Calculated properties

- Ag2CrSi (space group F-43m): r2SCAN meta-GGA D_calc 7.66 g/cc, formation energy with respect to competing phases 364 meV/atom, E_coh 3.23 eV atom⁻¹, D(EF) 0.33 per eV per atom
- CuCd₃(O₂)₄ (space group P1̄): r2SCAN+U heat of formation -0.64 eV atom⁻¹
- Ni₁₂Ga₇GeAs₄ (space group Pm): r2SCAN meta-GGA cell volume per atom 13.3 Å³/atom
- Ru4C (space group R-3m), no spin: r2SCAN meta-GGA heat of formation 0.12 eV atom⁻¹
- magnesium titanium oxide (Mg₅TiO₆) (space group P31m), no spin: r2SCAN meta-GGA cell volume per atom 9.4 Å³/atom
- CoSbF₆ (space group R3): r2SCAN+U+rVV10 D_calc 4.27 g/cc, formation energy with respect to competing phases 72 meV/atom
- Ti-Fe-Zn compound TiFe₂Zn (space group Fm3̄m), double counting: fixed, bands: r2scan, kelvin: 600: r2SCAN+DMFT at 600 K with a fixed double counting, paramagnetic DMFT-calculated electronic gap of the paramagnet 0.0 eV, largest long-time local moment (z component, paramagnetic DMFT) 0.75 μB, largest DMFT instantaneous local moment m_inst along the spin quantisation axis 1.86 μB
- Sn7NbS12 (space group Pm): r2SCAN meta-GGA D_calc 4.45 g/cc, formation energy with respect to competing phases 31 meV/atom, E_coh 3.81 eV atom⁻¹, D(EF) 0.04 per eV per atom
- Ti-Nb-Al compound Ti₂NbAl₂ (space group R3̄m): r2SCAN meta-GGA cell volume per atom 17.1 Å³/atom
- SrGdMnGeO₆ (space group P2₁): r2SCAN+U G-modulus 89 GPa, modulus of elasticity in tension 225 GPa
- niobium cobalt antimonide (Nb₆Co₉Sb₈) (space group F4̄3m): r2SCAN meta-GGA D_calc 8.33 g/cc, formation energy with respect to competing phases 71 meV/atom, E_coh 4.68 eV atom⁻¹
- barium iron sulfide (BaFe₂S₄) (space group P4/nbm): HSE06 hybrid DFT calculated smallest valence-to-conduction band separation at the same k-point 2.77 eV
- Bi₃Sb₅Te₂Se₇S₃ (space group P2₁/m): HSE06 hybrid DFT calculated smallest valence-to-conduction band separation at the same k-point 0.71 eV
- copper vanadium oxide (Cu₂VO₃) (space group P1̄): r2SCAN+U cell volume per atom 11.2 Å³/atom
- Li2VMo3N6 (space group P6322), (10-13) surface: r2SCAN meta-GGA surface energy per unit area 2.46 J m⁻²
- potassium cobalt phosphide (K₂CoP) (space group Amm2), (010) surface: DFT (PBEsol) work function 1.79 eV
- magnesium beryllium hydride (MgBeH₄) (space group Cmcm): r2SCANh heat of formation -0.17 eV atom⁻¹
- magnesium aluminum oxide (Mg₇Al₂₂O₄₀) (space group Cm), (001) surface: r2SCAN meta-GGA (remark: may be polar) surface energy per unit area 2.85 J m⁻²
- Au₂WSiTe₅ (space group P1̄): r2SCAN+rVV10 cell volume per atom 27.2 Å³/atom
- spinel-type Fe₂AlO₄: a test of r2SCAN+U's magnetic order (no splitting calculated) (remark: not an altermagnet) average altermagnetic spin splitting (HSE06) 0.000 eV
- zirconium(IV) telluride (space group P6₃/mmc): r2SCAN+rVV10 cell volume per atom 31.5 Å³/atom
- Ca-Ag-Bi compound CaAgBi (space group Pnma): r2SCAN+rVV10 D_calc 7.57 g/cc, E_coh 3.28 eV atom⁻¹, D(EF) 0.005 per eV per atom
- magnesium hafnium vanadium oxide (Mg₂HfV₂O₆) (space group Pnma), double counting: following, bands: pbesol, kelvin: 600: PBEsol+DMFT at 600 K magnetic-ion character at the poorer band edge in DMFT, set to 0 if gapless or if a wide band determines the gap 41 %
- ordered MnHg₀.₅Cd₀.₅ (space group P4/mmm), double counting: fixed, bands: r2scan, kelvin: 600: r2SCAN+DMFT at 600 K with a fixed double counting, paramagnetic DMFT-calculated electronic gap of the paramagnet 0.0 eV, largest long-time local moment (z component, paramagnetic DMFT) 3.54 μB, largest DMFT instantaneous local moment m_inst along the spin quantisation axis 3.66 μB
- ScVAsSe₂ (space group P4/nmm): r2SCAN+rVV10 calculated bandgap energy 0.00 eV
- magnesium silicide (MgSi₅) (space group Cm): r2SCAN meta-GGA cell volume per atom 19.8 Å³/atom
- Ti₈C₃N (space group P6₃mc): r2SCAN meta-GGA bulk modulus 164 GPa
- cobalt silicide (Co₃Si₅) (space group R3̄m), (101̄7) surface, no spin: r2SCAN meta-GGA surface energy per unit area 1.77 J m⁻²
- Fe-Ni-Pt-Ga compound Fe₄NiPt₂Ga (space group I4/mmm), (112) surface: r2SCAN meta-GGA surface energy per unit area 2.14 J m⁻²
- LiScCrAs2 (space group Pnma): r2SCAN+rVV10 maximum local magnetic moment 3.26 μB, magnetization 0.00 T, magnetic energy difference ΔE = E_other − EFM (lowest-energy other order) -101.7 meV per magnetic atom
- hafnium vanadium nitride (Hf₂VN₄) (space group P6₃/mmc): r2SCAN+rVV10 cell volume per atom 11.5 Å³/atom
- calcium carbonate (space group P1̄), (101̄) surface: r2SCAN meta-GGA surface energy per unit area 0.55 J m⁻²; vs observed: CaCO3 (R-3c): surface energy 0.23 J/m² (experimental)